Computed values

Q: What does r2SCAN give for TaTi8 (space group I4/mmm)?
A: The number of electrons outside the atoms per formula unit is 0.45.

Task: estimate the r2SCAN result for Rh2Ti3Hf (space group P4mm).
Answer: number of electrons outside the atoms per formula unit 0.18